First-principles data

Formula & Symmetry & Theory & Result \\
\hline
Fe$_{4}$Pt$_{5}$ & I4/mmm & WC & near-Fermi-level density of states (DOS, window half-width ≈ 0.2 eV) 1.047 states/eV per atom; near-E$_{F}$ spin polarization -51.15 %; maximum local spin moment 2.866 μ_B \\
YPt$_{2}$Ag$_{3}$ & Imm2 & r2SCAN+SOC & near-Fermi-level density of states (DOS, window half-width ≈ 0.2 eV) 0.275 states/eV per atom \\